According to r²SCAN+rVV10, the reaction Hf(NMe2)4 → Hf(NMe2)3* + NMe2* (Hf(NMe2)4 = tetrakis(dimethylamido)hafnium) at a full inhibitor layer of chlorotrimethylsilane (bound by SiMe3Cl → SiC3H9* + Cl*; 2.0 per nm²) on clean W(110) (slab cell with a surface area of 1.48 nm²) (remark: not checked against measurements; from a constrained structure, not a true saddle; the inhibitors move aside, over an unknown barrier; the top may be a constrained point on the way into the layer) has a saddle-point energy relative to the isolated reactants of 0.04 eV.
At the ωB97M-V//r²SCAN+rVV10 level, the reaction O-H* + Y(MeCp)3 → O-Y(MeCp)2* + MeCpH (Y(MeCp)3 = tris(methylcyclopentadienyl)yttrium) at a full inhibitor layer of (dimethylamino)trimethylsilane (bound by SiMe3(NMe2) + H* → SiC3H9* + C2H7N; 2.5 per nm²), less one molecule per cell, on amorphous HfO2 with 6.7 OH per nm² (1.19 nm² cell) (remark: not checked against measurements; one patch of a glass that a learned potential made) shows a saddle-point energy relative to the isolated reactants of 0.29 eV, an energy barrier with respect to the adsorbed state of 1.60 eV, an E<sub>TS</sub>(inhibited) − E<sub>TS</sub>(uninhibited), each at its best site of 1.04 eV, an E(adsorbed products) − E(separated reactants) of -0.44 eV and a reaction energy to the fully separated products, referenced to the separated reactants of -1.03 eV.
According to r²SCAN+rVV10, the reaction [C6H6N]* + CCTBA → [C6H6N]Co2(CO)5(C6H10)* + CO (CCTBA = dicobalt hexacarbonyl tert-butylacetylene) at a full inhibitor layer of aniline (bound by aniline → C6H6N* + ½ H2; 4.5 per nm²) on bare (100) face of TiN (slab cell with a surface area of 1.78 nm²) (remark: not checked against measurements; from a constrained structure, not a true saddle) has a saddle-point energy relative to the isolated reactants of 5.20 eV and an energy barrier with respect to the adsorbed state of 5.82 eV.